DFT results

crystal & functional & remark & adatom–Ru bond length (shortest) at the most stable site [Å] & perpendicular height over the clean surface's highest atom, in the most favorable site [Å] & Bader partial charge at the energetically preferred site [e] & Hirshfeld spin moment (absolute value) of the adsorbed atom at its global-minimum adsorption site [Bohr magnetons] \\
\hline
single Mo adatom on Ru(0001) with Pt in a quarter of its top layer & r2SCAN+rVV10 & the added element's arrangement is assumed & 2.33 & 1.55 & 0.58 & 0.00 \\